[DFT-PBEsol] Sn2Ge4Te3Se3 (space group No. 8): calculated density = 6.124 g/cc, mean nearest-neighbour distance = 2.726 Å, lattice constant a = 7.122 Å, b lattice parameter = 12.56 Å, unit cell dimension c = 7.396 Å, angle β between the conventional lattice vectors a and c = 109.8 degrees